Computed values

Q: What does RPBE//r²SCAN+rVV10 give for the reaction La* + F* + iPrOH(g) → La(OiPr)* + HF(g) at a top La atom (originally bonded to 9 F) on (0001) surface of LaF$_3$ (simulation cell with a 1.33 nm² cross-section parallel to the surface) (remark: not checked against measurements)?
A: The ligand-uptake reaction energy is 1.00 eV.

Q: What does HSE06-D3(BJ)//r²SCAN+rVV10 give for the reaction Hf(HCOO)3* + F* + HCOOH(g) → Hf(HCOO)4* + HF(g) at a top Hf atom (originally bonded to 6 F) on HfF$_4$ in amorphous form (simulation cell with a 1.39 nm² cross-section parallel to the surface) (remark: not checked against measurements; one site of one small amorphous model)?
A: The ligand-uptake reaction energy is 0.09 eV.

Task: estimate the rev-vdW-DF2//r²SCAN+rVV10 result for the reaction Al* + en(g) → Al(en)* (en = ethylenediamine) at a top Al atom (originally bonded to 5 F) on alpha-AlF$_3$ (01$\bar{1}$2), 5-fold coordinated site (simulation cell with a 1.92 nm² cross-section parallel to the surface) (remark: not checked against measurements).
Answer: ligand-uptake reaction energy -3.02 eV

Task: estimate the RPBE//r²SCAN+rVV10 result for the reaction In* + F* + HI(g) → InI* + HF(g) at a top In atom (originally bonded to 3 O and 3 F) on fluorinated bixbyite In2O3(111), with 3.4 F per nm² (1.78 nm² cell) (remark: not checked against measurements).
Answer: ligand-uptake reaction energy -0.32 eV

Q: What does rev-vdW-DF2//r²SCAN+rVV10 give for the reaction Mg* + pyridine(g) → Mg(py)* (py = pyridine) at a top Mg atom (originally bonded to 5 Cl) on MgCl2(10-14) (1.56 nm² cell) (remark: not checked against measurements)?
A: The ligand-uptake reaction energy is -1.17 eV.

Task: estimate the RPBE//r²SCAN+rVV10 result for the reaction Zr(acac)* + F* + Hacac(g) → Zr(acac)2* + HF(g) at a top Zr atom (originally bonded to 6 F) on (100) face of β-ZrF$_4$ (simulation cell with a 1.54 nm² cross-section parallel to the surface) (remark: not checked against measurements; crowded by its periodic images).
Answer: ligand-uptake reaction energy 1.22 eV

Task: estimate the rev-vdW-DF2//r²SCAN+rVV10 result for the reaction Co* + CO(g) → Co(CO)* at the added Co atom (originally bonded to 3 Co) on Co(0001) with an adatom (1.31 nm² cell) (remark: not checked against measurements; a state may be metastable).
Answer: ligand-uptake reaction energy -1.38 eV

Task: estimate the HSE06-D3(BJ)//r²SCAN+rVV10 result for the reaction Hf* + F* + Al(CH3)3(g) → Hf(CH3)* + AlF(CH3)2(g) at a top Hf atom (originally bonded to 5 F and 1 O) on amorphous-phase HfO$_2$, θ(F) = 6.7 nm⁻² (simulation cell with a 1.19 nm² cross-section parallel to the surface) (remark: not checked against measurements; one patch of a glass that a learned potential made; the surface is metastable, as it has a lower form).
Answer: ligand-uptake reaction energy 0.16 eV

Q: What does rev-vdW-DF2//r²SCAN+rVV10 give for the reaction Al(C2H5)* + F* + C2H6(g) → Al(C2H5)2* + HF(g) at a top Al atom (originally bonded to 3 F and 3 O) on fluorinated α-Al$_2$O$_3$(0001), θ(F) = 10.2 nm⁻² (surface: rebuilt, cell area: 1.37 nm²) (remark: not checked against measurements; a state may be metastable; the starting site has a lower form; the surface has many rebuilt forms, and lower ones may exist)?
A: The ligand-uptake reaction energy is 2.93 eV.

Q: What does HSE06-D3(BJ)//r²SCAN+rVV10 give for the reaction GaCl* + F* + SiCl4(g) → GaCl2* + SiFCl3(g) at a top Ga atom (originally bonded to 5 F) on GaF$_3$(01$\bar{1}$2) (5-fold-coordinated site) (simulation cell with a 2.01 nm² cross-section parallel to the surface) (remark: not checked against measurements; a state may be metastable)?
A: The ligand-uptake reaction energy is -0.27 eV.

Task: estimate the HSE06-D3(BJ)//r²SCAN+rVV10 result for the reaction Ni(CH3)* + Cl* + CH4(g) → Ni(CH3)2* + HCl(g) at a top Ni atom (originally bonded to 5 Cl) on (10$\bar{1}$4) surface of NiCl$_2$ (simulation cell with a 1.44 nm² cross-section parallel to the surface) (remark: not checked against measurements; another spin state is close in energy; includes a rearrangement of the surface).
Answer: ligand-uptake reaction energy 2.50 eV

Task: estimate the rev-vdW-DF2//r²SCAN+rVV10 result for the reaction Al* + F* + Hacac(g) → Al(acac)* + HF(g) at a top Al atom (originally bonded to 3 N and 3 F) on AlN(0001), with three F for every four top Al atoms (simulation cell with a 1.33 nm² cross-section parallel to the surface) (remark: not checked against measurements; the polar slab has an unscreened field).
Answer: ligand-uptake reaction energy -1.87 eV